We ran DFT-r2SCAN on MnSn2 (I4/mcm) and found that its net moment is 0.0 μB/atom.
We ran DFT-r2SCAN on chalcopyrite CdSnP2 (I-42d) and found that its net moment is 0.0 μB/atom.